Simulation summary

Task: estimate the r2SCAN result for BaCa3La2Nb2O12 (space group #6) (remark: doubtful: the cell and its end members may not have kept one structure).
Answer: mixing energy relative to Ba2LaNbO6 and Ca2LaNbO6 in the C2/m structure 18.55 meV atom⁻¹